Computed values

At the r²SCAN+rVV10 level, a two-dimensional structure of molysite (ferric chloride) [R3̄] (layer count 2) (remark: not the ground state) shows a computed band-gap energy of 1.32 eV.
According to MACE-MPA-0 (machine-learned potential), As1 Pt1 Sr1 [P6₃/mmc] has an average volume per atom of 24.0 A^3/atom.
At the PBE level, a neutral O vacancy (site 6 of 6) in Ba2SrTi3O9 [P4mm] (30-atom cell) shows an average displacement of first-nearest-neighbor atoms away from the defect site of 0.382 angstrom and a greatest distance moved by any host atom of 0.382 angstrom.
At the revPBE level, the (11-20) surface of TaNbC2 [P-6m2] (7.4 Å film) shows a D(E) averaged from about 0.2 eV below to about 0.2 eV above E_F of 0.534 states/eV per atom.